formula; symmetry; case; functional; remark; result; measured
MnP-type MoAs; Pnma; -; PBEsol; -; volume 15.9 Å³/atom; -
(0001)-oriented hexagonal MoSi2 surface; -; 13.1 Å thin film; PBEsol; -; surface energy 2.29 J/m2; -
(010)-oriented MgZn2S3 surface; Cc; 11.5 Å thin film; LDA; -; calculated smallest direct gap 2.602 eV; -
(001)-oriented BaFe2Se3 surface; Pnma; 8.9 Å thin film; PBEsol; not the ground state; surface energy 0.55 J/m2; -
(010)-oriented orthorhombic PdGe surface; -; 5.4 Å thin film; r²SCAN; -; work function 4.49 eV; -
CdHgTe2; P3m1; (11-20) surface, 4.6 Å film; LAK; doubtful: it includes the strain energy of another functional's geometry; surface energy 0.16 J/m2; -
(001)-oriented rock-salt InN surface; -; 13.9 Å thin film; PBEsol; doubtful; density of states within about 0.2 eV of the Fermi level 0.056 states/eV per atom; -
wolframite-type ScTaO4; P2/c; -; MACE-MPA-0 (machine-learned potential); -; volume 12.0 Å³/atom; -
WAlBi; I4mm; -; PBE; -; formation energy 0.48 eV/atom; -
Cd3TeO6; P21/c; N substituting for O (site 2 of 3), 8.33% N; HSE06@PBE; -; "calculated gap between filled and empty levels 1.666 eV; net spin moment of the cell 1 μB; largest spin moment on one atom 0.275 μB"; -
(001)-oriented A15 W surface; -; 8.2 Å thin film; PBEsol; -; surface energy 3.68 J/m2; W (bcc, Im-3m): mean surface energy = 2.8 J/m²
(11-20)-oriented MgPbSSe surface; R3m; 4.0 Å thin film; PBE0@PBE; -; ionization energy 6.30 eV; -
(001)-oriented TiGeSi surface; C2/c; 8.6 Å thin film; PBEsol; -; "mean distance to the nearest neighbour 2.526 Å; distance between the film's outermost nuclei 6.822 Å; shortest distance between two atoms 2.440 Å"; -
In8Te2Se5S; Pm; two-dimensional (2D) nanosheet, 1 layer thick; PBE+D3(BJ); -; calculated band gap 1.51 eV; -
(010)-oriented Ag2CuAl2 surface; Immm; 3.9 Å thin film; PBEsol; -; work function 3.97 eV; -
Zr4CN3; C2/m; -; PBEsol; -; lowest optical phonon at the zone centre (negative if imaginary) 166.5 cm⁻¹; -
PbSiC2; P-4m2; silicon-site aluminum (Al_Si), 1/8 substitution; PBE; -; "lattice constant a 3.399 Å; lattice constant c 4.936 Å; mean distance from the doped site to its 4 nearest neighbours 2.062 Å; change in volume per atom 1.201 %"; -
ordered TiGe0.5Si1.5; C2; -; PBE; -; density of states within about 0.4 eV of the Fermi level 0.363 states/eV per atom; -
TiZr5N6; P-6m2; Nb substituting for Zr (site 2 of 3), 20% Nb; optB88-vdW; -; density of states within about 0.4 eV of the Fermi level 0.329 states/eV per atom; -
Ga3AlN3P; P3m1; neutral Al vacancy, 32-atom cell; PBEsol; -; density of states within about 0.4 eV of the Fermi level 0.091 states/eV per atom; -
(010)-oriented HfWO4 surface; Cmmm; 6.9 Å thin film; PBEsol; -; "mean distance to the nearest neighbour 1.971 Å; distance between the film's outermost nuclei 6.339 Å; shortest distance between two atoms 1.907 Å"; -
MgSn3O4; Cm; -; r2SCAN+D3(BJ)-ATM; doubtful: it includes the strain energy of another functional's geometry; formation energy -1.52 eV/atom; -
TaSe2; P63/mmc; sheet, 4 layers; PBE+D3(BJ); -; density of states within about 0.2 eV of the Fermi level 0.803 states/eV per atom; -
(001)-oriented ZnWO4 surface; P2/c; 7.5 Å thin film; PBEsol; -; ionization energy 7.62 eV; -